With r²SCAN+rVV10, we obtain for monoclinic potassium chromium neptunium selenide K2CrNpSe4 (P2/m, monoclinic) a saturation magnetisation μ_0M_s of 0.38 T and a spin polarisation at the Fermi level of 100 %. Calculations on hexagonal Y2Fe3Al14 intermetallic (P63/mmc, hexagonal) with DFT (r2SCAN) yield a saturation magnetisation μ_0M_s of 0.032 T and a spin polarisation at the Fermi level of -35 %. Calculations on tetragonal Fe2Rh4InGa intermetallic (P4/mmm, tetragonal) with DFT (r2SCAN) yield a saturation magnetisation μ_0M_s of 0.92 T and a spin polarisation at the Fermi level of -41 %. Calculations on orthorhombic Y3Ru4Ga4 intermetallic (Immm, orthorhombic) with DFT (r2SCAN) yield a saturation magnetisation μ_0M_s of 0.095 T and a spin polarisation at the Fermi level of -1 %. Calculations on tetragonal Fe2NiRh intermetallic (I4/mmm, tetragonal) with DFT (r2SCAN) yield a saturation magnetisation μ_0M_s of 1.84 T and a spin polarisation at the Fermi level of -70 %. With DFT (r2SCAN), we obtain for Ba3Ca3Mn2N8 (P212121) a saturation magnetisation μ_0M_s of 0.087 T. With r²SCAN+U, we obtain for Cu3(PO4)2 (P21/c) a saturation magnetisation μ_0M_s of 0.085 T. Calculations on hexagonal scandium zirconium iron antimonide Sc3Zr3FeSb2 (P-62m, hexagonal) with DFT (r2SCAN) yield a saturation magnetisation μ_0M_s of 0.18 T and a spin polarisation at the Fermi level of 5 %. Calculations on LiAmO2 (Pnma) with DFT (r2SCAN) yield a saturation magnetisation μ_0M_s of 1.29 T and a spin polarisation at the Fermi level of 100 %. Calculations on monoclinic Ti2Ni9Ir intermetallic (C2/m, monoclinic) with DFT (r2SCAN) yield a saturation magnetisation μ_0M_s of 0.18 T and a spin polarisation at the Fermi level of -38 %. Calculations on orthorhombic thorium sulfide Th2S3 (Pnma, orthorhombic) with DFT (r2SCAN) yield a saturation magnetisation μ_0M_s of 0.030 T and a spin polarisation at the Fermi level of -22 %. With r²SCAN+rVV10, we obtain for tetragonal NbI2Cl5 (I4mm, tetragonal) a saturation magnetisation μ_0M_s of 0.008 T and a spin polarisation at the Fermi level of -31 %.